Calculated properties

With r²SCAN + T-matrix and Boltzmann transport, we obtain for Li on C's site in 3C-SiC (F-43m) (charge +3, Li relaxed off the site, like an interstitial beside a vacancy, no free-carrier scattering, 1e20 defects/cm³) (remark: this method missed its lab check on dopants that give free carriers; the defect's scattering is probably a little low; may not be converged in the phonon mesh) a phonon thermal conductivity at 300 K with mean free paths limited to 20 nm by boundary scattering of 27.5 W m-1 K-1, a phonon thermal conductivity at 300 K with mean free paths limited to 100 nm by boundary scattering of 55.2 W m-1 K-1 and a phonon thermal conductivity at 300 K with mean free paths limited to 1000 nm by boundary scattering of 91.7 W m-1 K-1.